Computed values

r²SCAN gives the (11-20) surface of NaGaSi [P63/mmc] (8.2 Å film) an IP of 4.18 eV. HSE06 predicts that trigonal PbI2 (lead diiodide) [#156] (remark: doubtful: it includes the strain energy of another functional's geometry) has a formation energy from the elements of -0.81 eV atom⁻¹. In the lab, PbI2 (CdI2 type, P-3m1) shows a formation enthalpy of -0.605 eV/atom. r2SCAN+rVV10 predicts that the Zn_Cu defect in trigonal Zr3NiCu2Al3 [#157] (site fraction 1/6) has an energy of substitution of -0.19 eV. r²SCAN predicts that Ni substituting for Pt (next to 2 Pt, 4 Si, 4 Ti and 2 Zr) in ZrTiPt2Si2 [Pmc21] (1 in 8) (remark: doubtful: the average over energy may be far from the value at the Fermi level itself, and can even change the other way) has a DOS within ~0.4 eV of EF of 0.342 states/eV per atom. SCAN+rVV10 predicts that the Al_Cu defect in β-CuCNS [#160] (site fraction 1/8) (remark: doubtful: it includes the strain energy of another functional's geometry) has an energy of substitution of 1.57 eV. r²SCAN predicts that monoclinic PtGeSb [#14] has a unit-cell edge length a of 6.503 Å, a unit-cell edge length b of 6.457 Å, a unit-cell parameter c of 6.550 Å, a theoretical density of 10.48 g/cm³, a mean nearest-neighbour (NN) spacing of 2.556 Å and a β angle of the conventional unit cell of 116.2 degrees. r2SCAN+D3(BJ) predicts that the (010) surface of InAl3As3Sb [Cm] (4.2 Å film) has a calculated electronic band gap of 2.03 eV. HSE06 gives the (001) face of cubic BaSnF6 (barium hexafluorostannate) [#225] (9.1 Å thick layer) a calculated electronic band gap of 7.73 eV. MACE-MPA-0 (machine-learned potential) gives cubic TaRhNi4 [#216] a K0 of 255 GPa. r²SCAN gives tetragonal Fe3Co4Ni5 [#115] a DOS within ~0.4 eV of EF of 0.656 states/eV per atom, a spin polarization around the Fermi energy of -61.00 % and a largest atomic spin magnetic moment of 2.963 μ_B. rev-vdW-DF2 predicts that orthorhombic Mg2HgHf3Ti3Ag3 [#35] has a DOS within ~0.4 eV of EF of 0.678 states/eV per atom. HSE06 gives orthorhombic V3Pd5 [#65] a DOS within ~0.4 eV of EF of 0.709 states/eV per atom. HSE06 predicts that hexagonal Y2Ni2Te(11-20) [#187] (6.0 Å thick layer) has a DOS within ~0.2 eV of EF of 0.388 states/eV per atom. HSE06 predicts that trigonal Hf2CN4(11-20) [#164] (8.8 Å thick layer) has a surface energy per unit area of 1.41 J m-2. PBEsol gives triclinic Ni2Nb4S8TeSe3 [#1] (remark: doubtful: it includes the strain energy of another functional's geometry) a formation energy from the elements of -0.84 eV atom⁻¹. HSE06 predicts that the Mo_Ru^0 defect in orthorhombic Mo5RuIrAl [#25] (32 atoms per supercell) has a DOS within ~0.4 eV of EF of 0.449 states/eV per atom. vdW-DF2 gives Mg2MnCoNi4N2 [I4/mmm] (remark: not the ground state) a V/N of 12.1 Å^3/atom. HSE06 predicts that the Ag_Ir defect (11-fold site) in rhombohedral Sc2Hf2Ir3 [#166] (site fraction 1/21) has a DOS within ~0.4 eV of EF of 0.248 states/eV per atom. r²SCAN gives tetragonal TaMo2B2 [#127] a V/N of 11.8 Å^3/atom. HSE06 predicts that the La_Gd defect in tetragonal GdV2O4 [#141] (site fraction 1/4) (remark: not the ground state) has an energy of substitution of 0.26 eV. PET-OMat-S (machine-learned potential) predicts that Cu2Ag4Au2Al [Cm] has a V/N of 16.2 Å^3/atom. PBEsol gives the Mn_Cr^0 defect in orthorhombic CrMn2InN [#65] (relative to the pure elements, supercell of 30 atoms) (remark: doubtful) an E_f of -0.05 eV. HSE06 predicts that a (100) film of CaPd4In2 (about 8 Å thick (on the ordered crystal's own axes), with Tl for the outermost In) has a work function φ of 4.04 eV. r²SCAN predicts that tetragonal CsK2OsO4(100) [#119] (12.8 Å thick layer) has a surface energy per unit area of 0.35 J m-2.